Computed values

Formula, Symmetry, Case, Functional, Remark, Result, experimental value
Cr4ZnC2P, P-6m2, "aluminum dopant on a zinc site, substitution level 1/4", r²SCAN, doubtful, length of lattice vector a 2.936 Å; lattice constant c 11.82 Å; average distance from the impurity site to the 12 nearest atoms 2.822 Å; change in cell volume per atom 3.756 %, -
LaCu3Ge2 (10-10) surface, P63/mmc, t_film = 3.5 Å, HSE06, -, computed band-gap energy 0.00 eV, -
MnPbTeO6 (11-20) surface, P312, t_film = 5.1 Å, HISS, not the ground state; doubtful: the result may have an error that comes from the set-up or the analysis, maximum site-projected spin moment 2.577 μ_B, -
Fe2Co3Pt5, P4/mmm, "Ir substituting for Pt (site 1 of 3), 5% Ir", r²SCAN, -, density of electronic states g(E) within roughly 0.4 eV on either side of the Fermi level 0.724 states/eV per atom; degree of spin polarisation around EF -55.85 %; total magnetization of the cell 57.4 μ_B; maximum site-projected spin moment 3.192 μ_B, -
Nb5In2, C2/m, -, WC, -, computed band-gap energy 0.00 eV, -
Co2FeAl, I4/mmm, -, PBEsol+DMFT, -, largest screened d-shell local moment in the paramagnetic phase 2.548 μ_B; highest instantaneous on-site magnetic moment of the d electrons 2.764 μ_B, -
YSc2Te4 (001) surface, C2/m, t_film = 6.4 Å, r²SCAN, -, computed band-gap energy 0.00 eV, -
NiPtSi2, Pmn21, -, r²SCAN, -, mean atomic volume 13.6 A^3/atom, -
rutile-type nickel fluoride, -, -, HSE06, -, computed maximum bandgap in the neighbourhood of the Fermi energy 5.967 eV; computed energy of the lowest unoccupied state relative to the highest occupied state 5.967 eV; maximum site-projected spin moment 1.798 μ_B, "band gap 9.0 eV, ordered moment 2 μB (tetragonal, for Ni, 23 K)"
TaTcIrAl, F-43m, -, HSE06, doubtful, computed direct band gap 1.032 eV, -
Ag2GaS3 (010) surface, Cc, t_film = 6.0 Å, r2SCAN+D4, -, surface energy σ 0.64 J/m2, -
Sc5TiAs6 (010) surface, C2/m, t_film = 5.7 Å, HSE06, -, electron work function 3.71 eV, -
Ca2Pd2Ga, C2/c, -, PBEsol, -, mean atomic volume 20.8 A^3/atom, -
MgMo3S4, P-1, "Sc substituting for Mg, 1 in 4", SevenNet-0 (machine-learned potential), -, energy of substitution -1.35 eV, -
Li2AgBiCl6, R3, "titanium dopant on a bismuth site, substitution level 1/4", r²SCAN, -, total magnetization of the cell 1 μ_B; maximum site-projected spin moment 0.890 μ_B, -
In2GaP2As (10-10) surface, P-3m1, t_film = 9.9 Å, HSE06, doubtful: it includes the strain energy of another functional's geometry, surface energy σ 0.09 J/m2, -
TaV3N3, C2/m, -, r²SCAN, -, density ρ 8.848 g/cm^3; average nearest-neighbor distance ⟨dNN⟩ 2.038 Å; average distance between V and its 4 nearest neighbours 2.059 Å; average distance between Ta and its 4 nearest neighbours 2.097 Å, -
MoSi2C3, P63mc, "neutral C-on-Si antisite (site 1 of 2), 48-atom cell, from the pure elements", optB88-vdW, doubtful: it includes the strain energy of another functional's geometry, ΔEf 3.50 eV, -
α-tellurium dioxide (100) surface, -, t_film = 7.3 Å, mBEEF, doubtful: it includes the strain energy of another functional's geometry, surface energy σ 0.35 J/m2, -
Zr2TiNb3N6, P3m1, -, vdW-DF3-opt1, -, density of electronic states g(E) within roughly 0.4 eV on either side of the Fermi level 0.361 states/eV per atom, -
Rh5CuAl4, P4/mmm, "neutral antisite rhodium on the aluminum sublattice (8-fold site), supercell of 40 atoms", r2SCAN+SOC, -, density of electronic states g(E) within roughly 0.4 eV on either side of the Fermi level 0.482 states/eV per atom, -
Ti2Ga5 (100) surface, P4/mbm, t_film = 18.1 Å, r2SCAN+SOC, -, density of electronic states g(E) within roughly 0.2 eV on either side of the Fermi level 0.676 states/eV per atom, -
CoNi, Pnma, -, PET-OMat-S (machine-learned potential), -, ΔEf -0.01 eV/atom, -
CaRu2Ga3 (110) surface, Cmcm, t_film = 18.1 Å, PBEsol, -, surface energy σ 1.50 J/m2, -